[HSE06] silicon-I, Cr(i) center, charge +1, spin 5/2, about Td symmetry, nucleus: Cr with 10 Si at 2.47 to 2.76 Å, part of the defect and with the most spin (remark: transition-metal guests' couplings missed their lab check; the orbital term is left out, and may be large): ⁵³Cr isotropic HFCC a_iso = 17.8 MHz, chromium-53 anisotropic hyperfine coupling T (A∥ = a_iso + 2T) = 0.00 MHz